AgAl5Ni4 [No. 123], (1 1 0) facet, 8.1 Å film; hybrid DFT (HSE06) (remark: doubtful: it includes the strain energy of another functional's geometry); γ_surf 1.56 J/m2
AgAuPd6 [No. 123]; hybrid DFT (HSE06); density of electronic states g(E) within roughly 0.4 eV on either side of the Fermi level 0.753 states/eV per atom
Au2CuGaSc4 [No. 166], (11-20) facet, 9.4 Å film; DFT (PBEsol); E_vac − E_F 3.70 eV
AgMnSe4Sn [No. 74], neutral Mn monovacancy (VMn), 28-atom cell, from the pure elements; DFT (r2SCAN) (remark: doubtful: it includes the strain energy of another functional's geometry); E_form 2.98 eV